Calculated properties

| crystal | space group | functional | formation energy per atom [eV per atom] |
|---|---|---|---|
| Zn2NbSi | P4/mmm | optB86b-vdW | -0.15 |
| AuAgTa10 | C2/m | PET-OMat-S (machine-learned potential) | 0.05 |